- corundum (aluminum oxide), Mn_Al defect, charge state +1, 3 unpaired electrons: DFT-r2SCAN distance between Mn and its 3 nearest O neighbours 1.87 Å, Mn–O bond-stretching force constant (3 nearest O neighbours) 9.6 eV/Å², interatomic distance r between Mn and its 4th–6th closest O atoms 1.93 Å, Mn–O stretching force constant for the 4th to 6th nearest O atoms 6.2 eV/Å²